- AsBa3Na3Sb2, (10-10)-oriented film, ~7 Å thick, indexed on the ordered crystal's axes, outermost Ba replaced by Sr: HSE12 conduction band minimum below the vacuum level 2.85 eV
- CuSbSe3Sn (010) surface [P21/m, #11], 6.0 Å thin film: DFT (r2SCAN) conduction band minimum below the vacuum level 4.19 eV
- Cu2MoSe4, W substitutional on Mo (W_Mo) in a sheet, sublattice concentration 1/4: vdW-DF3-opt1 conduction band minimum below the vacuum level 4.34 eV
- YHBrI [P-3m1], sheet, 3 layers: rVV10 (remark: doubtful) conduction band minimum below the vacuum level 2.98 eV